First-principles data

| Compound | Space group | Case | Theory | Minimum optical phonon frequency ω<sub>min</sub> at the Γ point (imaginary modes negative) [cm-1] |
|---|---|---|---|---|
| Sc3In2N5 | I4/mmm | - | r2SCAN | 99.68 |
| strontium niobium zirconium oxide Sr<sub>2</sub>NbZrO<sub>6</sub> | I4/m | - | MACE-MPA-0 (machine-learned potential) | -72.78 |
| Ba2ZrPbO6 | P4/mmm | - | LDA | 76.29 |
| ringwoodite (Mg<sub>2</sub>SiO<sub>4</sub>) | - | applied [001]–[110] shear of +3.6% | rigid-ion Morse (force field) | 220.9 |